the reaction Ir(C2H4)2(acac)* → Ir(CH3C(O)CC(CH3)O)(C2H4)2* + H* on Ir(111) precovered with 15.5 Zn per nm² (1.61 nm² cell, acac: acetylacetonate) was studied in rev-vdW-DF2 (remark: this method missed its lab check on clean surfaces' barriers; the barrier may be far too high, as the path may not begin at the reactant's lowest pose), where its activation energy from the adsorbed reactant equals 1.54 eV and its energy of the activated complex relative to the reactant in the gas phase equals 0.71 eV. the reaction Mo(cyclo[C(CH2CH2)CHCHCHCH])* → Mo* + cyclo[C(CH2CH2)CHCHCHCH]* on Mo(110) was studied in optB88-vdW//rev-vdW-DF2 (remark: the same calculation in rev-vdW-DF2 missed its lab check; an adsorbate's ring lies on the surface, and has nearly left its metal; the barrier may be far too high, as the path may not begin at the reactant's lowest pose), where its activation energy from the adsorbed reactant equals 0.44 eV. decomposition of adsorbed CF$_3$C(O)$_2$CC(CF$_3$)O to adsorbed CC(CF$_3$)O and adsorbed CF$_3$C(O)O on the Rh(100) surface was studied in r²SCAN+rVV10//rev-vdW-DF2 (remark: the same calculation in rev-vdW-DF2 missed its lab check), where its activation energy from the adsorbed reactant equals 0.74 eV.